{"formula": "BaSc2(SeO3)4", "sg": "#2", "xc": "r2SCAN", "24 component of the elastic stiffness tensor in Voigt notation [GPa]": 13.7, "25 component of the elastic stiffness tensor in Voigt notation [GPa]": -2.9, "26 component of the elastic stiffness tensor in Voigt notation [GPa]": -1.9, "34 component of the elastic stiffness tensor in Voigt notation [GPa]": 12.2, "35 component of the elastic stiffness tensor in Voigt notation [GPa]": 8.6, "36 component of the elastic stiffness tensor in Voigt notation [GPa]": 8.4}
{"formula": "Ba2Pt4InGe3 (barium platinum indium germanide)", "sg": "#115", "xc": "r2SCAN", "plasma frequency ω_p [eV]": 4.06, "v_F,rms [×10⁵ m/s]": 4.89, "interconnect figure of merit ρλ [×10⁻¹⁶ Ω m²]": 15.7, "minimum unscreened plasma frequency [eV]": 3.34, "maximum plasma energy ħω_p [eV]": 4.37, "resistivity scaling figure of merit ρλ for the best axis [×10⁻¹⁶ Ω m²]": 12.9}
{"formula": "Sm2Ru3Ge5 (samarium ruthenium germanide)", "sg": "#72", "xc": "r2SCAN", "reflectivity for light of wavelength 450 nm [%]": 42, "reflectivity for light of wavelength 550 nm [%]": 45, "reflectivity for light of wavelength 633 nm [%]": 44, "reflectivity for light of wavelength 650 nm [%]": 44}
{"formula": "La6Sn2NF", "sg": "#225", "xc": "r2SCAN+rVV10", "modulus of rigidity [GPa]": 35.1, "Young's modulus E [GPa]": 90.0, "Poisson ratio (ν)": 0.28, "mass per unit volume [g/cm3]": 7.01, "modulus of hydrostatic compression [GPa]": 68.8, "A_U": 0.33}
{"formula": "SrBi7Ti6O24 (strontium bismuth titanium oxide)", "sg": "#1", "xc": "r2SCAN", "avg. Bader vol. (Sr) [Å^3]": 15.4, "avg. Bader vol. (Bi) [Å^3]": 17.7, "avg. Bader vol. (Ti) [Å^3]": 7.1, "avg. Bader vol. (O) [Å^3]": 12.8}
{"formula": "Y2PbAt2", "sg": "#166", "xc": "r2SCAN+rVV10", "energy above the hull (EAH) [meV atom⁻¹]": 0.0, "mass per unit volume [g/cm3]": 7.25, "ΔE_f with SOC [eV atom⁻¹]": -1.042, "total DOS at the Fermi energy calculated with SOC [per eV per atom]": 0.13}
{"formula": "LiSO3F (lithium fluorosulfonate)", "sg": "#12", "xc": "r2SCAN+rVV10", "NN S–O separation [angstrom]": 1.44, "NN S–F separation [angstrom]": 1.57, "NN Li–O separation [angstrom]": 1.89}
{"formula": "Ca6RuTe2 (calcium ruthenium telluride)", "sg": "#189", "xc": "r2SCAN+rVV10", "avg. Bader charge (Ca) [e]": 1.23, "avg. Bader charge (Ru) [e]": -3.86, "avg. Bader charge (Te) [e]": -1.76}
{"formula": "intermetallic PtCu3Zn", "sg": "#12", "xc": "r2SCAN", "cell volume per atom [A^3/atom]": 13}
{"formula": "Pd2AgS", "sg": "P21/c", "xc": "r2SCAN", "Pd 4d partial density of states at the Fermi level per eV per Pd atom": 0.49, "Ag 4d partial density of states at the Fermi level per eV per Ag atom": 0.074, "S 3p partial density of states at the Fermi level per eV per S atom": 0.61}
{"formula": "RbLiCdO2 (rubidium lithium cadmium oxide)", "sg": "#12", "xc": "r2SCAN+SOC", "valence-band spin splitting [meV]": 0.00, "linear spin-splitting coefficient for holes [eV Å]": 0.00, "energy separation of the spin-split conduction bands [meV]": 0.00, "spin-splitting parameter α of the conduction band [eV Å]": 0.00}
{"formula": "TiV2Ga", "sg": "Ama2", "xc": "r2SCAN", "Ti 3d partial density of states at the Fermi level per eV per Ti atom": 1.14, "V 3d partial density of states at the Fermi level per eV per V atom": 0.77, "Ga 4s partial density of states at the Fermi level per eV per Ga atom": 0.017, "Ga 4p partial density of states at the Fermi level per eV per Ga atom": 0.22}
{"formula": "C16H14CuN8", "sg": "#14", "xc": "r2SCAN+rVV10", "V_zz at the Cu nucleus [×10²¹ V/m²]": -4.42, "asymmetry parameter of the electric field gradient at Cu": 0.82, "unsigned quadrupole coupling constant (QCC) of Cu [MHz]": 23.5, "highest zero-field quadrupole resonance frequency of the Cu nuclei [MHz]": 13.0}
{"formula": "AgIn2Sn", "sg": "P4/mmm", "xc": "r2SCAN", "V_zz at the Sn nucleus [×10²¹ V/m²]": 4.75, "asymmetry parameter of the electric field gradient at Sn": 0.00}
{"formula": "Am2Ti3O8 (americium titanium oxide)", "sg": "#12", "xc": "r2SCAN+U", "occupation n_2p per O atom": 4.9, "mean energy of the filled oxygen 2p states measured from the Fermi level [eV]": -5.53}
{"formula": "Rb3Ta2NCl10", "sg": "#139", "xc": "r2SCAN+rVV10", "cohesive energy including spin-orbit coupling [eV atom⁻¹]": 4.18}
{"formula": "K3NaHf2O6 (potassium sodium hafnium oxide)", "sg": "#12", "xc": "r2SCAN", "cohesive energy including spin-orbit coupling [eV atom⁻¹]": 5.50}
{"formula": "intermetallic Fe3RhPt12", "sg": "#123", "xc": "r2SCAN", "calculated energy band gap [eV]": 0.0}
{"formula": "C9H11CuNO3", "sg": "#2", "xc": "HSE06", "largest unsigned sphere-projected magnetic moment among copper sites [μB]": 0.72}
{"formula": "intermetallic Pd8Ga2Sn", "sg": "#12", "xc": "r2SCAN", "bare conduction-electron plasma energy E_p [eV]": 5.24, "minimum principal-axis bare plasma energy ħω_p,min [eV]": 4.90, "Q_LSP (−ε′/ε″) at 633 nm": 0.40, "solar absorptance of an opaque sample [%]": 35, "T_vis of a 10 nm film [%]": 29, "spectral extent of optical hyperbolicity [eV]": 0.00}
{"formula": "intermetallic GdPt4In", "sg": "#216", "xc": "r2SCAN", "Fermi-level density of states [per eV per atom]": 0.55}
{"formula": "Ba8Bi3SbBr4", "sg": "#166", "xc": "r2SCAN+rVV10", "avg. Bader charge (Ba) [e]": 1.34, "avg. Bader charge (Bi) [e]": -1.79, "avg. Bader charge (Sb) [e]": -1.85, "avg. Bader charge (Br) [e]": -0.88}
{"formula": "CaPt4P2 (calcium platinum phosphide)", "sg": "#136", "xc": "r2SCAN", "spectral extent of optical hyperbolicity [eV]": 0.00, "interband ε_2 averaged over 800–2500 nm": 41}
{"formula": "Y4Nb2Sn3C3 (yttrium niobium tin carbide)", "sg": "#15", "xc": "r2SCAN", "V_zz at the Nb nucleus [×10²¹ V/m²]": 7.14, "asymmetry parameter of the electric field gradient at Nb": 0.46, "unsigned quadrupole coupling constant (QCC) of Nb [MHz]": 55.3, "highest zero-field quadrupole resonance frequency of the Nb nuclei [MHz]": 9.05}